Calculated properties

Q: What does LDA give for AlScCO (R-3m)?
A: The calculated largest eigenvalue gap in the neighborhood of the Fermi level is 0.276 eV and the calculated energy separation between the highest filled and lowest empty states is 0.276 eV.

When MgBr2 (P-3m1) is measured, the band gap is 8.2 eV.
Q: What does LDA give for CdI2-type magnesium bromide?
A: The calculated band gap is 4.04 eV.

Task: estimate the WC result for a Pd2SrAs2(100) slab (P4/nmm) (t_film = 6.7 Å) (remark: doubtful: it includes the strain energy of another functional's geometry).
Answer: surface formation energy 1.01 J/m²

Task: estimate the LDA result for ordered KLi4Ta0.5Nb0.5O5 (P1).
Answer: cell volume per atom 10.2 Å3/atom